DFT results

Compound & Symmetry & Case & Theory & Remark & Result \\
\hline
Mg4Cu & I4/m & - & DFT-r2SCAN & - & cell volume per atom 19.4 Å3/atom \\
B8 magnesium telluride & - & neutral magnesium vacancy & r2SCAN+rVV10 & - & net magnetic moment of the vacancy supercell relative to the pristine supercell 0.00 μB \\
rock-salt CdS & Fm-3m & interstitial Be & DFT-r2SCAN & - & relaxation volume of one Be interstitial 16.1 Å^3; change in total magnetization of the cell upon insertion of one Be atom 0.00 μB \\
SrRhTeO6 & P312 & - & DFT-r2SCAN & without LO-TO splitting & ω_max(Γ) 672 cm^-1 \\
Eu3InO(100) surface & Pm-3m & - & RPBE & on the Eu2O side of (100), nearest to Eu and In & ΔE‡(N2* dissociation, RPBE) 1.73 eV; Ea(N2(g) dissociative adsorption, RPBE) 0.72 eV; RPBE dissociative adsorption energy of N2 (adjacent fragments) -1.32 eV; transition-state energy ETS for dissociative adsorption of N2 with the RPBE functional 0.723 eV \\
Sr3PbMgO6 & R-3c & spin polarisation off & DFT-r2SCAN & - & D_calc 6.28 g/cm³; cohesion energy 4.95 eV atom⁻¹ \\
nickel digermanide (NiGe2) & Cmce & - & DFT-r2SCAN & - & smallest principal plasma frequency 3.56 eV; plasma frequency maximized over polarization directions 5.91 eV; a-axis plasma energy ħω_p 3.56 eV; b-axis plasma energy ħω_p 5.75 eV; ωp (E ∥ c) 5.91 eV; rms group velocity of electrons at the Fermi energy 6.47 10⁵ m/s \\
α-tantalum metal & - & dilute Yb dopant & DFT-r2SCAN & - & solution energy of Yb on the Ta site 2.22 eV; Ta-site substitutional solution enthalpy of Yb at solute saturation 2.22 eV; ΔV per Yb-for-Ta substitution 6.2 Å^3 \\
maricite-type AgMnVO4 & - & - & r2SCAN+rVV10 & - & elastic shear modulus 36 GPa; Young's modulus 97 GPa \\
orthorhombic LaScO3 & Pnma & - & DFT-r2SCAN & - & elastic shear modulus 86 GPa; Young's modulus 221 GPa \\
RhSbSe & P2_13 & - & DFT-HSE06 & - & calculated band gap Eg 1.21 eV \\
Gd2Co7B3 & P6/mmm & - & DFT-r2SCAN & - & D_calc 9.04 g/cm³; E_compound − E_competing phases 38 meV atom⁻¹; cohesion energy 5.26 eV atom⁻¹; N(EF) 0.47 per eV per atom \\